Calculated properties

- GeSi3O8 (P312), P312 order with 38% unlike pairs: DFT-PBEsol ΔHf -2.5 eV per atom
- Li4AgCl5 (R-3m): PBE+D3(BJ) (remark: doubtful: it includes the strain energy of another functional's geometry) ΔHf -1.7 eV per atom
- Sc4Ga3PN8 (Pm): PET-OMAD-S (machine-learned potential) ΔHf -1.1 eV per atom
- LiNbO3-type GaFeO3 (R3c): DFT-PBEsol (remark: not the ground state) ΔHf -1.5 eV per atom
- Rb4CdMn3F12 (Cmmm): PBE+U ΔHf -2.9 eV per atom
- Y2Sc5GaN8 (P4/mmm): DFT-r2SCAN ΔHf -1.8 eV per atom
- CoPt2Fe (R-3m): SCAN (remark: doubtful: it includes the strain energy of another functional's geometry) ΔHf -0.2 eV per atom
- zinc blende Si0.5Ge0.5: DFT-PBEsol ΔHf 0.0 eV per atom
- YGa5N6 (P-3m1): PET-OMAD-S (machine-learned potential) ΔHf -0.4 eV per atom
- Rb3PtO2 (P42/mnm): DFT-PBEsol (remark: doubtful: it includes the strain energy of another functional's geometry) ΔHf -0.9 eV per atom
- SrYPd4C4 (F222): revPBE ΔHf 0.4 eV per atom
- Sc3AlN4 (P4/mmm): DFT-PBE ΔHf -1.6 eV per atom
- ordered AlAs0.5P0.5 (R3m): DFT-PBE ΔHf -0.6 eV per atom
- CdSnSeTe (P3m1): DFT (LDA) ΔHf -0.2 eV per atom
- Zr2PtNi (P4/mmm): DFT-PBE ΔHf -0.6 eV per atom
- PbHfO3 (I4/m): DFT-PBE (remark: doubtful: it includes the strain energy of another functional's geometry) ΔHf -2.5 eV per atom